First-principles data

Within DFT-r2SCAN, a (001)-oriented surface of SnPb3 (P-4m2) is found to have a WF of 3.97 eV.

Within r2SCAN+rVV10, a (105)-oriented surface of Ru2Ta (I4/mmm) is found to have a WF of 4.66 eV.

Within DFT-r2SCAN, a (0001)-oriented surface of Sn4Mn6YGe2 (P6/mmm) is found to have a WF of 4.62 eV.

The (011) surface of Y3Pd2Zn9 (Immm) was studied in DFT-r2SCAN, where its WF equals 3.96 eV.

Within DFT-r2SCAN, a (001)-oriented surface of AlBeTa4 (P4/mcc) is found to have a WF of 4.77 eV.

Within DFT-r2SCAN, a (131)-oriented surface of Zr3ON (C2/m) is found to have a WF of 2.81 eV.

Within DFT-r2SCAN, the (113) surface of LaRhIn5 (P4/mmm) is found to have a WF of 3.78 eV.

Within DFT-r2SCAN, a (110)-oriented surface of A15 IrMo3 is found to have a WF of 4.30 eV.

A (112)-oriented surface of Al8CoTi2 (P4/mmm) (NSP calculation) was studied in DFT-r2SCAN, where its WF equals 4.31 eV.

A (101)-oriented surface of Al3Ag5 (C2/m) was studied in DFT-r2SCAN, where its WF equals 4.51 eV.

A (310)-oriented surface of La5SbTe4 (I4/m) was studied in r2SCAN+rVV10, where its WF equals 2.89 eV.

Within r2SCAN+rVV10, a (311)-oriented surface of ZnOsSc2 (Fm-3m) is found to have a WF of 3.62 eV.